Calculations on LaSiO (space group Cmcm) with DFT-r2SCAN yield a ΔHf of -2.2 eV per atom.
Calculations on B3O2F5 (space group Cc) with GW (G0W0@r2SCAN) yield a computed E_gap of 13.5 eV.